Calculated properties

Crystal, Case, Theory, Remark, Result
amorphous InGaZnO4 with 6.9 OH per nm², "reaction O-H* + Ru(EtCp)2 → O-Ru(EtCp)* + EtCpH (Ru(EtCp)2 = bis(ethylcyclopentadienyl)ruthenium) at a full inhibitor layer of butanethiol (bound by BuSH + OH* → C4H9S* + H2O; 5.2 per nm²), less one molecule per cell,, 1.16 nm² cell, gas at 10 Pa", transition-state theory on optB88-vdW//r²SCAN+rVV10, not checked against measurements; a higher saddle may lie on the way; a lower path may exist; a spectator ligand has slipped on or left its metal; one patch of a glass that a learned potential made; the reference layer relaxed to a lower form; the slab has a lower form; with estimated vibrations, "activation energy of the reaction from the adsorbed state, from the local Arrhenius slope at 250 °C 3.95 eV; decadic logarithm of the rate coefficient in s⁻¹ for reaction out of the adsorbed state at 250 °C -25.3; log10 of the rate constant of the reverse reaction in s⁻¹ at 250 °C 11.3; lg of the reactive collision probability at the surface at 250 °C -35.2"
ZrCp2Cl2 adsorbed on α-cristobalite SiO2(101) with 4.9 single silanols per nm², "not dissociated, surface concentration 0.61E14 cm-2", r²SCAN+rVV10, this method missed its lab check, adsorption energy E_ads (negative = exothermic) -0.93 eV